| Compound | System | Method | Remark | Molecular adsorption energy (negative if bound) [eV] |
|---|---|---|---|---|
| clean Ru(0001) | trichloro(cyclopentadienyl)hafnium adsorbed on a full inhibitor layer of acetylacetone (enol) (bound by Hacac → C5H7O2* + ½ H2; 2.5 per nm²), lateral cell area: 1.57 nm² | r2SCAN+rVV10 | not checked against measurements | -0.76 |
| OH-terminated amorphous SiO2 (4.1 OH nm⁻²) | MoF6 adsorbed on a full inhibitor layer of acetic acid (bound by AcOH + OH* → C2H3O2* + H2O; 3.4 per nm²), lateral cell area: 1.45 nm² | optB88-vdW//r2SCAN+rVV10 | not checked against measurements; one patch of a glass that a learned potential made; the slab has a lower form | -0.44 |
| clean Cu(111) | benzaldehyde adsorbed, lateral cell area: 0.88 nm² | rev-vdW-DF2//r2SCAN+rVV10 | this method missed its lab check on desorption | -0.46 |
| a-Si3N4 with 4.3 NH2/nm² and 4.3 NH/nm² | tetrakis(dimethylamido)molybdenum adsorbed on a full inhibitor layer of acetylacetone (enol) (bound by Hacac + NH2* → C5H7O2* + NH3; 3.4 per nm²), less one molecule per cell,, lateral cell area: 1.16 nm² | rev-vdW-DF2//r2SCAN+rVV10 | not checked against measurements; one patch of a glass that a learned potential made; the slab has a lower form | -0.99 |
| amorphous Al2O3 with 7.2 OH per nm² | tricarbonyl(trimethylenemethane)ruthenium adsorbed on a full inhibitor layer of bis(dimethylamino)dimethylsilane (bound by SiMe2(NMe2)2 + H* → SiC4H12N* + C2H7N; 1.8 per nm²), 1.11 nm² cell | ωB97M-V//r2SCAN+rVV10 | not checked against measurements; one patch of a glass that a learned potential made; the slab has a lower form | -0.60 |
| clean TiN (100) facet | SiH2I2 adsorbed on a full inhibitor layer of aniline (bound by aniline → C6H6N* + ½ H2; 4.5 per nm²), less one molecule per cell,, lateral cell area: 1.78 nm² | rev-vdW-DF2//r2SCAN+rVV10 | not checked against measurements | -0.69 |
| clean W(110) | Mo(CO)6 adsorbed on a full inhibitor layer of benzaldehyde (bound by benzaldehyde → C7H5O* + ½ H2; 2.0 per nm²), lateral cell area: 1.48 nm² | rev-vdW-DF2//r2SCAN+rVV10 | not checked against measurements | -0.37 |
| bare Mo(110) | TaCl5 adsorbed on a full inhibitor layer of aniline (bound by aniline → C6H6N* + ½ H2; 2.6 per nm²), 1.54 nm² cell | optB88-vdW//r2SCAN+rVV10 | not checked against measurements | -1.03 |
| OH-terminated amorphous HfO2 (6.7 OH nm⁻²) | tetrakis(dimethylamido)hafnium adsorbed on a full inhibitor layer of acetylacetone (enol) (bound by Hacac + OH* → C5H7O2* + H2O; 3.3 per nm²), lateral cell area: 1.19 nm² | rev-vdW-DF2//r2SCAN+rVV10 | not checked against measurements; one patch of a glass that a learned potential made | -0.64 |